We ran PBEsol at r2SCAN's lattice on a boron–germanium defect pair (BAl–GeAl) in w-AlN (charge state +1, Cs symmetry) and found that its mean B–N distance (defect B to 3 N neighbours) is 1.640 Å.